Calculated properties

When a film of Al (111) on NaF (110) is calculated with r2SCAN+rVV10 with HSE06 band edges, the Schottky barrier to the conduction band is 1.78 eV.